Simulation summary

When Sr incorporated on the Hf sublattice neighboring N incorporated on the O sublattice in monoclinic hafnium dioxide (space group #14) is calculated with HSE06 (remark: the host may rearrange around N_O–Sr_Hf(+4); N_O–Sr_Hf(+4) may not be converged; the host may rearrange around N_O(+6); N_O(+6) may not be converged; the host may rearrange around Sr_Hf(+2)), the binding energy (positive if they attract) (Fermi level at the host's own trapped hole's level) is 0.59 eV. When C on Si's site next to Zr on Si's site in α-quartz SiO2 (space group P3221) is calculated with HSE06, the binding energy (positive if they attract) (Fermi level at the valence band's top) is 1.02 eV, the binding energy (positive if they attract) (Fermi level at mid-gap) is 0.66 eV and the binding energy (positive if they attract) (between neutral defects) is 0.66 eV.